Calculated properties

Formula; System; Functional; Remark; Thermochemical reaction threshold ΔE(0 K) [eV]
dissociative electron attachment to gas-phase Si(NH₂)₂ forming NH₂⁻ and Si(NH₂); -; B2GP-PLYP-D3(BJ)//ωB97X-D3(BJ); not checked against measurements; 3.58
dissociative ionization of gas-phase CHBr by electron impact to give CBr⁺ + H + 2e⁻; -; r2SCAN-D4//ωB97X-D3(BJ); a ground state's spin is unsure; 12.35
gas-phase dissociative ionization e⁻ + SiMe2(NiPr2) → SiMe2 + NiPr2⁺ (rearranged) + 2 e⁻; -; ωB97M-V//ωB97X-D3(BJ); not checked against measurements; 7.76
gas-phase EI fragmentation pathway PS₂ + e⁻ → PS + S⁺ + 2e⁻; -; PBE0-D3(BJ)//ωB97X-D3(BJ); not checked against measurements; 13.75
reaction CHF₂CHF₂(g) + e⁻ → CHF₂CHF(g) + F⁻(g); parent molecule: 1,1,2,2-tetrafluoroethane; CCSD(T)//ωB97X-D3(BJ); not checked against measurements; 1.75
dissociative electron capture by gaseous TeOCl to give TeO⁻ and atomic chlorine; -; B2GP-PLYP-D3(BJ)//ωB97X-D3(BJ); not checked against measurements; 0.87
dissociative ionization of gas-phase IrO₂Cl by electron impact to give IrOCl⁺ + O + 2e⁻; -; r2SCAN-D4//ωB97X-D3(BJ); not checked against measurements; 15.18
reaction GeClBr(g) + e⁻ → GeBr(g) + Cl⁻(g); -; PBE0-D3(BJ)//ωB97X-D3(BJ); not checked against measurements; 0.50